Within HSE06, the magnesium–boron complex (MgB–BN) in h-BN in P63/mmc (at the measured lattice, charge +2, spin 1/2, about Cs symmetry, nucleus: B with 3 N at 1.53 to 1.62 Å, part of the defect and with the most spin) (remark: in a test radical the isotropic part was over 25% off the all-electron value) is found to have a ¹¹B Fermi contact term A_iso of 171 MHz and an axial part b of the boron-11 hyperfine tensor (where A∥ = a + 2b) of 30.2 MHz.